Simulation summary

- Hf [P6₃/mmc], pure shear stress on the (0001) plane in the [21̄1̄0] direction: r2SCAN G (small strain) 62 GPa
- CuPd [Pm3̄m], pure shear stress on the (110) plane in the [11̄1] direction: r2SCAN G (small strain) 27.2 GPa